Computed values

F–Si(CH2)–NH–Si–Br dimer under +1.5% strain
functional: PBE
strain and steric energy penalty: 1.13 eV per dimer
ionization energy EI: 5.31 eV

AgBa2Pt (P2_1/m, No. 11)
functional: r²SCAN
average volume per atom: 33.0 Å³/atom

Si5Ge3 on GaIn3As4 at −1.2% strain, cation first
functional: VASP (PBE)
remark: positive if it keeps its carrier in the second material
valence-band discontinuity ΔEV: -0.312 eV
offset between the conduction band minima: 0.414 eV

Mg2Tm (P4/nmm, No. 129)
functional: r²SCAN
remark: 4f moments left out; the magnetic order is undecided
maximum on-site magnetic moment: 0.20 Bohr magnetons
saturation magnetization: 0.06 T
absolute value of the spin polarization at EF: 28 %
min(E_non-FM) − EFM: 4 meV per magnetic atom

ZnIn2O2Cl4 (C2/m)
functional: r²SCAN
average electron effective mass: 0.43 m0

cubic O7P2Ti (Pa-3, No. 205)
functional: DD-r2SCANH
excess of the smallest direct bandgap over the fundamental bandgap at the DD-r2SCANH level: 0.05 eV

Al4CO4 (Cmc2_1, No. 36)
functional: r²SCAN
mass density: 2.74 g/cm3
formation energy with respect to competing phases: 37 meV per atom
E_coh per atom: 6.18 eV/atom

NV⁻ in 3C-SiC with back Sn at (−2, +2, 0)% strain
functional: PBE spin-spin tensor
axial zero-field splitting: 1529 MHz
transverse anisotropy parameter E: 136 MHz

In2Nb3Rh2 (I4/mmm, No. 139)
functional: r2SCAN+rVV10
average volume per atom: 17.7 Å³/atom

N2Sr (I4/mmm, No. 139)
functional: r2SCAN+rVV10
net spin moment: 0.00 μ_B/atom

BiCl6Tl (P312, No. 149)
functional: HSE06
computed band-gap energy: 2.61 eV

WSe2, doped with 10^20.3 cm⁻³ Nb, grown at 1100 °C with anion share 0.8
functional: HSE06 defect energies in mass action
log10 of the hole concentration in cm⁻³: 20.30
thermodynamic supersaturation: -0.361 eV

GaIn3Sb4 strained by −1.2%
functional: VASP (mBJ)
radiative recombination coefficient B: 0.299 10⁻¹⁰ cm³/s
base-10 logarithm of the direct electron Auger coefficient: -26.03 cm⁶/s
lowest X- or L-valley energy relative to the Γ conduction-band minimum: 0.265 eV

Al2CaO4 (P2_1/m, No. 11)
functional: r²SCAN
formation energy from the elements: -3.33 eV/atom
expt.: Al2CaO4 (orthorhombic): formation enthalpy -2326 kJ/mol

β-HfIN, (0001)-oriented surface
functional: r2SCAN+D4
E_surf: 0.10 J/m²

SrAl2H2 (P-3m1), (0001) surface
functional: r2SCAN+rVV10
vacuum work function: 1.40 eV

Cu2ScSi2 (I4/mmm, No. 139), H_i defect
functional: r²SCAN
binding energy Eb of one inserted H atom: -0.97 eV
volume change on inserting one H atom: 2.3 Å^3
change in total cell magnetisation on addition of one hydrogen atom: 0.00 Bohr magnetons

AsNiP (Pmn2_1, No. 31), element: C
functional: r²SCAN
mean binding energy of carbon in the interstices: -1.62 eV/atom
volume increase of the C-filled structure relative to the unfilled host: 16.3 %
carbon atoms accommodated per host formula unit: 1

aluminum-doped 4H-SiC with a doping concentration of 10^17.5 cm⁻³, grown at 2200 °C, an anion share of 1 and a hydrogen pressure of 10^−1 bar
functional: VASP (PBEsol with hybrid band edges)
remark: hydrogen from H2 or its compound with the anion, whichever gives it the lower chemical potential
log10 of the hole concentration in cm⁻³: 15.49
decimal logarithm of the compensation charge density in cm⁻³: 15.07
log10 concentration at the solubility limit (at./cm³): 20.36
thermodynamic supersaturation: -2.00 eV

Hf2NiPt5 (P-62m), (11-20) surface, no spin
functional: r²SCAN
E_surf: 2.01 J/m²

NaPdH (I4/mmm), (110) surface
functional: r²SCAN
E_surf: 0.40 J/m²

AlMg2O6Ta (R3, No. 146), (11-20)-oriented surface, against: InP
functional: band alignment (HSE06, as a correction to r2SCAN)
conduction-band discontinuity ΔEC with respect to InP (HSE06 hybrid functional): 1.92 eV
HSE06 VBO for holes coming from InP: 2.96 eV
minimum band offset relative to InP (HSE06): 1.92 eV

C2F5La4 (Immm, No. 71)
functional: r2SCAN+rVV10
formation energy from the elements: -2.81 eV/atom

Lu2Os (I4/mcm), (110) surface
functional: PBE
E_surf: 1.31 J/m²

FNZn2 (Pna2_1, No. 33)
functional: r²SCAN
net spin moment: 0.00 μ_B/atom

4H-SiC, doped with 10^18.5 cm⁻³ Ga, grown at 1525 °C with anion share 0.8
functional: VASP (PBEsol with hybrid band edges)
log10 of the hole concentration in cm⁻³: 15.30
acceptor binding energy: 0.454 eV
decimal logarithm of the compensation charge density in cm⁻³: 15.13
thermodynamic supersaturation: 0.334 eV

F7KSc2 (Cmmm, No. 65)
functional: r²SCAN
average volume per atom: 14.0 Å³/atom

Be2MgN2 (R-3m, No. 166)
functional: HSE06+D3
formation energy from the elements: -0.93 eV/atom

GeLuOs (Pnma, No. 62)
functional: r²SCAN
formation energy from the elements: -0.58 eV/atom

BeGa2Se4 (P-42m)
functional: HSE06+D3
computed minimum direct band gap: 2.39 eV
mass density: 5.19 g/cm3
formation energy with respect to competing phases: 5 meV per atom

RbHS (P21/m)
functional: r2SCAN+rVV10
net spin moment: 0.00 μ_B/atom

As2Ni2Tb (Pnma, No. 62), (101)-oriented surface
functional: r²SCAN
remark: on the Tb side of (101), nearest to Ni
dissociative chemisorption energy of CH4 with fragments on neighbouring sites at the r²SCAN level: 0.34 eV